Computed values

formula & space group & case & functional & remark & result \\
\hline
Cr2O5 & Pmmn, #59 & - & rev-vdW-DF2 & doubtful & a 3.551 angstrom; unit-cell edge length b 11.05 angstrom; unit-cell edge length c 4.558 angstrom; density 3.417 g/cm3; average nearest-neighbor distance 1.683 angstrom; mean layer spacing 4.558 angstrom \\
delafossite CuInO2 & R-3m & neutral In vacancy, 28-atom cell & PBE & - & avg. 1NN radial relaxation around the defect (+ outward, − inward) 0.266 angstrom; max. displacement of host atoms 0.269 angstrom \\
rhombohedral Sb & R-3m & (0001) surface, 11.1 Å film & PET-OMAD-S (machine-learned potential) & - & specific surface energy 0.3 J/m2 \\
(100) D022 NbNi3 surface & - & 3.6 Å thick & PBE & - & specific surface energy 2.5 J/m2 \\
Ca4TeSe3 & Pm-3m, #221 & - & PBEsol & - & G_H 31.44 GPa; Young's modulus (Voigt–Reuss–Hill average) 77.45 GPa; energy relative to the composition-weighted average of CaTe and CaSe in their Fm-3m forms 36.39 meV atom⁻¹; isotropic Poisson ratio (VRH) 0.232; longitudinal wave velocity of the polycrystalline aggregate 4.719 km/s; polycrystalline transverse sound velocity 2.788 km/s \\
SnTiZr2S5Se3 & - & ultrathin sheet & HSE06 & - & calculated band gap E_g 0.6 eV \\
(010) MoWNb surface & Fmm2, #42 & 4.5 Å thick & PBEsol & - & work function 4.6 eV \\
Ni4Al3Sn & Im-3m & neutral Sn vacancy, 32-atom cell, from the pure elements & PBEsol & doubtful & defect formation enthalpy ΔH_f 1.5 eV \\
HfSSe & P3m1, #156 & ultrathin sheet, thickness 1 layer & LDA & doubtful: it includes the strain energy of another functional's geometry & formation energy per atom -1.5 eV per atom \\
SnHfS4 & Imma, #74 & - & PET-OMAD-S (machine-learned potential) & - & B_0 43 GPa \\
ZnSc2O4 & Fd-3m & - & PBEsol & - & hole eff. mass (directional harmonic avg.) 0.930 m_e \\
WSSe & R3m, #160 & ultrathin sheet, 4-layer-thick film & LDA & - & energy of cleavage 0.3 J/m2 \\
ZrN & P6_3/mmc, #194 & - & PBEsol & - & mean density of states in a window of roughly ±0.2 eV centred on E_F 0.273 states/eV per atom \\
4H-Ge & P6_3/mmc, #194 & substitutional P (site 1 of 2), sublattice concentration 1/32 & PBE & - & a 4.085 angstrom; unit-cell edge length c 13.28 angstrom; ⟨d⟩ from the doped site to its 4 NNs 2.476 angstrom; volume change per atom -0.042 % \\
Hf4Se5Te3 & Cm & P substituting for Se (site 3 of 5), 20% P & optB88-vdW & - & mean density of states in a window of roughly ±0.4 eV centred on E_F 0.285 states/eV per atom \\
Pb3Sn2SSe4 & Cm, #8 & substitutional In impurity at the Pb site (site 1 of 3), 16.7% In-doped & LDA & - & calculated E_LUMO − E_HOMO 0.000 eV \\
(001) triclinic RuP4 surface & - & 18.5 Å thick & PBE & doubtful: it includes the strain energy of another functional's geometry & specific surface energy 1.4 J/m2 \\
Ti2ZrHfN4 & I4/mmm, #139 & substitutional Mo impurity at the Hf site, sublattice concentration 1/4 & PET-MAD-S 1.6 (machine-learned potential) & - & substitutional energy 3.1 eV \\
(010) Zn2MgSeTe2 surface & Imm2, #44 & 6.4 Å thick & HSE06@PBE & - & calculated lowest direct bandgap 2.247 eV \\
Ga2Se2S & P1, #1 & substitutional As impurity at the Se site (site 1 of 4), 25% As-doped & PBE+D2 & doubtful & total spin magnetic moment of the cell 0.087 μB; max. atomic spin moment m_s 0.017 μB \\
V2NiO6 & C2/m, #12 & ultrathin sheet, thickness 1 layer & LDA & - & electron affinity χ 5.9 eV \\
(001) Pd2Pt surface & I4/mmm, #139 & 5.9 Å thick & PBE & - & average nearest-neighbor distance 2.771 angstrom; vertical distance between the film's topmost and bottommost nuclei 3.893 angstrom; shortest nearest-neighbor distance 2.771 angstrom \\
Pt3Zn2La & Cmmm, #65 & - & PBEsol & - & formation energy per atom -0.8 eV per atom \\
ZnGeO3 & Ibam, #72 & - & PBE & - & formation energy per atom -1.5 eV per atom \\